{"compound": "tetragonal AuGaGeSe4", "space_group": "I-4, no. 82", "system": "neutral Ge-on-Se antisite, 35-atom supercell, elemental reference states", "method": "PBE+D3", "remark": "doubtful: it includes the strain energy of another functional's geometry", "formation enthalpy [eV]": 1.42}